DFT results

ordered Hf0.25Zr0.75SnTe4, 2D sheet / DFT-PBEsol / electron work function 5.21 eV
BeGeAs2 in R3m, #160, B_{Be}, sublattice concentration 1/7 / RPBE+D3 / DOS within ~0.4 eV of EF 0.117 states/eV per atom
ordered In0.5Al0.5N in P3m1, #156, neutral N_{i}, 36-site supercell, all Δμ = 0 relative to the elemental phases / DFT (LDA) (remark: doubtful: it includes the strain energy of another functional's geometry) / defect formation energy 1.98 eV
xenotime YPO4 (110) surface, 9.7 Å slab / DFT (r2SCAN) / mean nearest-neighbour (NN) spacing 1.666 Å / distance between the top and bottom atomic planes of the slab 9.113 Å / minimum distance between any two atoms 1.529 Å
In4AsN2Sb in Pmm2, #25 / DFT-PBE / DOS within ~0.4 eV of EF 0.267 states/eV per atom
Sn2GeW3O15 in Cm, #8 / SevenNet-l3i5 (machine-learned potential) / compression modulus 143 GPa
Ti2ZrN3 in P-3m1, #164, Nb_{Ti}, sublattice concentration 1/8 / DFT-PBE / lattice parameter a 3.105 Å / c-axis lattice parameter 7.580 Å / avg. dopant–NN distance (6 neighbors) 2.195 Å / change in average atomic volume 0.949 %
InAlO3 in Cc, (010) surface, 6.1 Å film / PBE+D3 / IP 6.37 eV